Simulation summary

PET-OMat-S (machine-learned potential) predicts that NbWRh6 (P-3m1, no. 164) has an enthalpy of formation of -0.41 eV/atom.

MACE-MPA-0 (machine-learned potential) gives MnCo3 (R-3m, no. 166) an enthalpy of formation of 0.01 eV/atom.

PBEsol gives TlCuO (P21/m, no. 11) an enthalpy of formation of -0.42 eV/atom.

PBEsol gives LaY2Co2B2N3 (I4/mmm) an enthalpy of formation of -1.22 eV/atom.

LDA predicts that Cu2BiSbS2Cl4 (Amm2, no. 38) (remark: doubtful: it relaxed to a cell whose proportions differ from the given one's by over 8%) has an enthalpy of formation of -0.87 eV/atom.

LDA gives Sc2PtAl4Sn2 (I4/mmm, no. 139) (remark: doubtful: it includes the strain energy of another functional's geometry) an enthalpy of formation of -0.65 eV/atom.

BEEF-vdW predicts that Ba4PdCuZn2 (P-6m2, no. 187) has an enthalpy of formation of -0.32 eV/atom.

LDA gives SrGaTaSe5 (C2/c) (remark: doubtful: it includes the strain energy of another functional's geometry) an enthalpy of formation of -0.89 eV/atom.

SG4 gives Mg2SnTe4 (I-42m) an enthalpy of formation of -0.42 eV/atom.

r2SCAN predicts that SrNi2GaAl (I-4m2, no. 119) has an enthalpy of formation of -0.32 eV/atom.

r2SCAN+D3(BJ) gives Zr4SSe6Te (P3m1, no. 156) an enthalpy of formation of -1.55 eV/atom.

LDA gives LiNbWO6 (P-421m, no. 113) (remark: doubtful: it includes the strain energy of another functional's geometry) an enthalpy of formation of -2.75 eV/atom.